DFT results

I-42m Zr3GeO8(101) on P4/mmm TiAl(101) | r²SCAN+rVV10 (remark: this method missed its lab check) | static permittivity of the film along the normal: 26.5
P21/c La2SiO5(010) on Fm-3m Rh(111) | r²SCAN+rVV10 (remark: this method missed its lab check) | static permittivity of the film along the normal: 14.8